bare NiSi(010), in the setting Pnma, whose b is the shortest axis, surface Ni atom (bonded to 4 Si, and to Cl and Mo of the adsorbate; 0.3 Å above the adsorbate-free surface's top heavy atom) beside intact adsorbed MoOCl4, coverage 0.89 per nm² / r2SCAN ΔSCF on r2SCAN+rVV10 geometries (remark: its lab check passed, but had no case like this; the thin slab distorts; the surface is metastable, as it has a lower form; its calibration, in a metal, may not carry over; at best metastable, as a reacted form is lower) / E<sub>B</sub>(Ni 2p3/2) (E<sub>F</sub> = 0, calibrated to one experimental line) 852.98 eV